Simulation summary

| Formula | Space group | Functional | Result |
|---|---|---|---|
| monoclinic TlLa2FeO6 | P2_1/c | r2SCAN | average iron spin moment with its induced spin polarisation included 4.91 μB |
| orthorhombic Na2FeTcF8 | Cmmm | r²SCAN+U | average iron spin moment with its induced spin polarisation included 4 μB; average technetium spin moment with its induced spin polarisation included 3 μB |
| hexagonal Hf3Fe2In3 | P-62m | r2SCAN | average iron spin moment with its induced spin polarisation included 1.24 μB |
| cubic HoNi4Au | F-43m | r2SCAN | average nickel spin moment with its induced spin polarisation included 0.34 μB |
| cubic K2MnCl6 | Fm-3m | r²SCAN+U | average manganese spin moment with its induced spin polarisation included 3 μB |
| Co2HfGa | P4/mmm | r2SCAN | average cobalt spin moment with its induced spin polarisation included 0.52 μB |
| rhombohedral LiV3I8 | R-3m | r2SCAN | average vanadium spin moment with its induced spin polarisation included 2.67 μB |
| hexagonal BaAuGe | P6_3/mmc | r2SCAN | average germanium spin moment with its induced spin polarisation included 0.15 μB |
| Ca7IrN6 | Ibam | r2SCAN | average iridium spin moment with its induced spin polarisation included 2.45 μB |
| CrF5 | Pbcm | r²SCAN+U+rVV10 | average chromium spin moment with its induced spin polarisation included 1 μB |
| monoclinic Li3Gd(BO3)2 | P2_1/c | r2SCAN | average gadolinium spin moment with its induced spin polarisation included 7 μB |
| V3Cr3Sn2 | R32 | r2SCAN | average vanadium spin moment with its induced spin polarisation included 2.44 μB; average chromium spin moment with its induced spin polarisation included 3.2 μB |
| rhombohedral NaSr3FeO6 | R-3c | r²SCAN+U | average iron spin moment with its induced spin polarisation included 3 μB |
| trigonal Sr3Mn2TiO9 | P-3m1 | r2SCAN | average manganese spin moment with its induced spin polarisation included 2.93 μB |
| monoclinic Ag2VCl6 | P2_1/c | r²SCAN+U+rVV10 | average vanadium spin moment with its induced spin polarisation included 1 μB |
| orthorhombic Sr4Y2Cu4Fe2O15 | Fmmm | r2SCAN | average copper spin moment with its induced spin polarisation included 0.65 μB; average iron spin moment with its induced spin polarisation included 3.72 μB |